[HISS] Si dangling bond back-bonded to three O atoms near the interface of SiO2 on the polar (0001) and (000-1) faces of 4H-SiC, 4.6 Å into the amorphous SiO2 from interface 1, the Si face, (0001), of 4H-SiC against SiO2, total charge 0, reaction: Si-H + HF → Si-F + H2 (remark: one path at one site in one model; not checked against measurements): ΔE‡ (forward) = 1.81 eV, activation energy for the reverse reaction, E_a,r = 2.85 eV, reaction energy ΔE_r (E_FS − E_IS) = -1.04 eV